Calculated properties

Q: What does HSE06 on r²SCAN geometries give for a Ga atom (bonded to 4 O at 1.82 to 1.93 Å) in amorphous oxide with a metal composition of In:Ga:Zn = 3:1:1 (defect-free, melt-quenched sample 7) (remark: such values missed their lab check; a learned potential made the glass)?
A: The NQCC C_Q for Ga-71 is -16.6 MHz.

Task: estimate the HSE06 result for interstitial H near the interface of Si3N4 on Si(111) (1.3 Å into the amorphous Si3N4 from interface 2, bonded to 1 N at charge +1, bonded to 1 N at charge -1, Fermi level at the VBM of Si, against H2 molecules) (remark: one site in one model; its rebonding leaves an atom further out short of a bond; the H stays a proton, with its electrons on the stack's own atoms; not converged with the cell's size; not checked against measurements).
Answer: formation energy (q = -1) 1.60 eV

Task: estimate the r²SCAN on r²SCAN+rVV10 geometries result for a Y atom (in C10H10Y; bonded to 10 C, and to 2 O of the surface) of the adsorbed product of the step O-H* + YCp3 → O-Y(C5H5)2* + CpH on α-cristobalite SiO2(101) with 4.9 single silanols per nm² (coverage 0.61 per nm²) (remark: the product may have lower forms).
Answer: Bader charge on Y in the ground state 2.05 e, final-state Bader charge of Y, including the core-hole charge 2.18 e and Bader electrons gained by the adsorbate upon core-hole creation (overestimates the charge transfer) 0.18

Task: estimate the r2SCAN result for H interstitial in amorphous In-Si-O (In:Si = 14:1) (simulation cell of 152 atoms, sample ID 5, Fermi level at the conduction band bottom, energies vs. ½H2) (remark: a learned potential made the glass; not checked against measurements).
Answer: lowest defect formation energy over all sites, charge state +1 -1.79 eV and formation energy at the energetically preferred site for net charge -1, taking only the hydride form for the -1 state 1.41 eV